DFT results

Formula & Space group & Case & Theory & Remark & E_surf [J/m²] \\
\hline
HfZrN₂O & I4mm, tetragonal & (100) facet, 4.0-Å-thick slab & MACE-MPA-0 (machine-learned potential) & - & 1.1 \\
YScAs & P4/nmm, tetragonal & (101) facet, 7.2-Å-thick slab & r²SCAN & - & 1.6 \\
In₂AlAs₃ & C2, monoclinic & (100) facet, 12.6-Å-thick slab & SOGGA & doubtful: it includes the strain energy of another functional's geometry & 0.7 \\
MgSnP & P4/nmm & (100) surface, 8.8 Å film & GGA-PBEsol & - & 0.5 \\